Calculated properties

Q: What does PBEsol give for the lead impurity atom on the (100) facet of Cu [Fm-3m, no. 225] (Pb incorporated in the step-edge row by replacing one Cu, Pb–Pb spacing 7.6 Å along the step, steps running along [011] between 11.4 Å terraces on non-reconstructed vicinal (9 -1 1)) (remark: converged only to about 0.04 eV)?
A: The change in the work function from the clean surface's is -0.09 eV.

Task: estimate the PBEsol result for the solute In on the (0001) surface of Ru [P63/mmc] (unreconstructed, with the B step (close-packed, with a triangular microfacet), on the vicinal (01-19) surface with terraces 10.5 Å wide on average, between A and B steps in turn, one In per 8.1 Å of step, with In attached to the step as an adatom) (remark: converged only to about 0.04 eV).
Answer: change in the work function from the clean surface's -0.05 eV

Q: What does PBEsol give for the solute Ag on the (110) surface of Mo [Im-3m] (unreconstructed, with the step along [1-11], on the vicinal (5 4 -1) surface with terraces 11.5 Å wide, one Ag per 8.1 Å of step, with Ag attached to the step as an adatom) (remark: converged only to about 0.04 eV)?
A: The change in the work function from the clean surface's is -0.07 eV.